Computed values

crystal  symmetry  case  method  result  expt.
Cu2Bi3Sb3O14  R-3m  -  r2SCAN+rVV10  mean atomic volume 13 Å3/atom  -
Sc3Ni2In3  P-62m  (21-31) surface, no spin  r2SCAN meta-GGA  specific surface energy 1.4 J/m^2  -
CdZn3Se4  Pmn21  temperature: 600, bands: hse06, carriers: holes, doping: 19  perturbation theory (r2SCAN)  ε∞ used in AMSET 6.3  -
BiLuTe3  R3m  -  HSE06 hybrid DFT  calculated electronic band gap 1.4 eV  -
CuZr2GeSi3  Cmcm  -  r2SCAN meta-GGA  second-largest principal plasma energy ħω_p as a fraction of the largest 0.94; flat-surface solar absorptance 44 %; luminous transmittance in daylight (10 nm film) 18 %; LSPR quality factor −ε′/ε″ (λ = 633 nm) 0.00; 633 nm reflectivity 54 %; polarization contrast in reflectance at 633 nm 1 points  -
ZnCd4O5  R3m  -  TASK  calculated Eg^dir − Eg (TASK) 0.00 eV  -
AlLiK2As2  Ibam  -  r2SCAN+rVV10  direction-averaged CLTE at 300 K (full QHA with r2SCAN) 23.6 ppm/K; absolute ratio of negative- to positive-Grüneisen mode contributions to thermal expansion at 300 K, calculated with r²SCAN 0.00 %  -
As4Se3S3  Pmc21  -  r2SCAN with independent particles and HSE06's gap, at long wavelengths  long-wavelength birefringence in the independent-particle approximation 0.951; long-wavelength refractive index (IPA) 3.98  As4Se3S3 (amorphous): refractive index = 2.62 (at 1550 nm)